When the (110) surface of NbW5Mo4 (P4/mmm) (6.7 Å thick film) is calculated with hybrid DFT (HSE06), the vacuum work function is 4.82 eV. When the (100) surface of BaCaCdAsBi (Cmc2_1) (6.8 Å thick film) is calculated with DFT (PBEsol), the surface energy is 0.72 J m⁻². When the (101) surface of Co2Al3 (I4/mmm) (8.6 Å thick film) is calculated with DFT (LDA), the vacuum work function is 4.24 eV. When ordered Hf0.25Zr0.75S2 (R-3m) is calculated with TASK, the electron band mass is 0.56 mₑ.